Computed values

Bis(2,4-dimethylpentadienyl)ruthenium adsorbed on clean Cu(111) surface (1.48 nm² cell, gas at 10 Pa) was studied in transition-state theory on optB88-vdW//r²SCAN+rVV10 (remark: not checked against measurements), where its log10 θ_eq of the intact molecule at 250 °C, neglecting reactions equals -3.9. Within transition-state theory on rev-vdW-DF2//r²SCAN+rVV10, MoCl5 adsorbed on a full inhibitor layer of butylphosphonic acid (bound by BuPO3H2 → PC4H10O3* + ½ H2; 5.2 per nm²) on bare cubic TaN(100), distorted (1.54 nm² cell, gas at 10 Pa) (remark: not checked against measurements; each molecule is taken to wait as the bound ion; its electronic state is in doubt; the adsorbed precursor is ionized, so this holds only at about one per cell; the ideal slab's distortion is peculiar to this cell; with estimated vibrations) is found to have a log10 θ_eq of the intact molecule at 400 °C, neglecting reactions of -2.0. Trichloro(propyl)silane adsorbed on non-crystalline HfO₂ with 6.7 surface OH groups per square nanometer (1.19 nm² cell, gas at 10 Pa) was studied in transition-state theory on HSE06-D3(BJ)//r²SCAN+rVV10 (remark: not checked against measurements; includes a rearrangement of the surface; one patch of a glass that a learned potential made), where its log10 θ_eq of the intact molecule at 250 °C, neglecting reactions equals -4.6. Within transition-state theory on ωB97M-V//r²SCAN+rVV10, bis(1-dimethylamino-2-propoxo)nickel adsorbed on amorphous Si₃N₄ with 4.3×10¹⁴ cm⁻² NH₂ and 4.3×10¹⁴ cm⁻² NH (2.33 nm² cell, gas at 10 Pa) (remark: not checked against measurements; a lower, reacted state exists; one patch of a glass that a learned potential made; the slab has a lower form) is found to have a log10 θ_eq of the intact molecule at 250 °C, neglecting reactions of -3.0. Bis(cyclopentadienyl)dihydridomolybdenum adsorbed on a full inhibitor layer of aniline (bound by aniline → C6H6N* + ½ H2; 2.7 per nm²) on clean W(110) surface (1.48 nm² cell, gas at 10 Pa) was studied in transition-state theory on rev-vdW-DF2//r²SCAN+rVV10 (remark: not checked against measurements; with estimated vibrations), where its log10 θ_eq of the intact molecule at 250 °C, neglecting reactions equals -6.3. Within transition-state theory on rev-vdW-DF2//r²SCAN+rVV10, MoCl5 adsorbed on a full inhibitor layer of (dimethylamino)trimethylsilane (bound by SiMe3(NMe2) + H* → SiC3H9* + C2H7N; 2.7 per nm²), less one molecule per cell, on amorphous MoO₃ with 4.1 OH/nm² (model of the native oxide on Mo) (1.46 nm² cell, gas at 10 Pa) (remark: not checked against measurements; one patch of a glass that a learned potential made; with estimated vibrations) is found to have a log10 θ_eq of the intact molecule at 400 °C, neglecting reactions of -6.7. Within transition-state theory on r²SCAN+rVV10, MoF6 adsorbed on a full inhibitor layer of butanethiol (bound by BuSH → C4H9S* + ½ H2; 5.9 per nm²) on bare Mo(110) (1.54 nm² cell, gas at 10 Pa) (remark: not checked against measurements; each molecule is taken to wait as the bound ion; the adsorbed precursor is ionized, so this holds only at about one per cell; with estimated vibrations) is found to have a log10 θ_eq of the intact molecule at 400 °C, neglecting reactions of -0.8. H2O adsorbed on a full inhibitor layer of chlorotrimethylsilane (bound by SiMe3Cl → SiC3H8Cl* + ½ H2; 2.5 per nm²) on clean Ru(0001) surface (1.57 nm² cell, gas at 10 Pa) was studied in transition-state theory on optB88-vdW//r²SCAN+rVV10 (remark: r2SCAN+rVV10 missed its lab check on layers' densities and losses; includes a rearrangement of the surface; some of the layer's molecules broke further as it was packed), where its log10 θ_eq of the intact molecule at 250 °C, neglecting reactions equals -7.7.